First-principles data

BaSr3Au3 in Cmcm; DFT (r2SCAN); imaginary dielectric function ε2 (interband only) at 0.5 eV: 50; imaginary dielectric function ε2 (interband only) at 0.75 eV: 29; imaginary dielectric function ε2 (interband only) at 1 eV: 27; imaginary dielectric function ε2 (interband only) at 1.25 eV: 24; imaginary dielectric function ε2 (interband only) at 1.5 eV: 17; imaginary dielectric function ε2 (interband only) at 2 eV: 7.5
Ca2Mg17 in R-3m; DFT (r2SCAN); imaginary dielectric function ε2 (interband only) at 3 eV: 3.5; imaginary dielectric function ε2 (interband only) at 5 eV: 1.0
Pd8GaAl2 in C2/m; DFT (r2SCAN); imaginary dielectric function ε2 (interband only) at 0.5 eV: 81; imaginary dielectric function ε2 (interband only) at 0.75 eV: 40; imaginary dielectric function ε2 (interband only) at 1 eV: 26; imaginary dielectric function ε2 (interband only) at 1.25 eV: 23; imaginary dielectric function ε2 (interband only) at 1.5 eV: 20; imaginary dielectric function ε2 (interband only) at 2 eV: 16
Ni2PdPtGe2 in P4mm; DFT (r2SCAN); imaginary dielectric function ε2 (interband only) at 0.5 eV: 50; imaginary dielectric function ε2 (interband only) at 0.75 eV: 38; imaginary dielectric function ε2 (interband only) at 1 eV: 34; imaginary dielectric function ε2 (interband only) at 1.25 eV: 40; imaginary dielectric function ε2 (interband only) at 1.5 eV: 30; imaginary dielectric function ε2 (interband only) at 2 eV: 19